Computed values

At the r2SCAN + T-matrix and Boltzmann transport level, Zr incorporated on the Si sublattice (Zr$_{\mathrm{Si}}$) in zinc-blende GeSi (ordered host, charge-neutral defect with zirconium relaxed off-center) (remark: this method missed its lab check; the real, disordered material conducts heat much less well) shows a phononic thermal conductivity at 300 K with 1 × 10¹⁷ defects per cubic centimeter of 126 W/(m·K), a phonon thermal conductivity at 300 K and a defect density of 1 × 10¹⁸ cm⁻³ of 117 W/(m·K), a phonon contribution to the thermal conductivity at 300 K with 1 × 10¹⁹ defects per cm³ of 80.9 W/(m·K), a lattice thermal conductivity at 300 K for a defect concentration of 1 × 10²⁰ cm⁻³ of 34.8 W/(m·K) and a κ$_{lat}$(300 K) at a defect concentration of 1×10²¹ cm⁻³ of 11.9 W/(m·K).
At the RPBE//rev-vdW-DF2 level, the reaction Si(CH3)3(N(C(CH3)(NCH(CH3)2))(CH(CH3)2))* → iPr-amd* + Si(CH3)3* on Co(0001) (iPr-amd: N,N'-diisopropylacetamidinate) (remark: the reactant is unbound in this method, so this means little) shows an activation energy from the adsorbed reactant of 3.07 eV.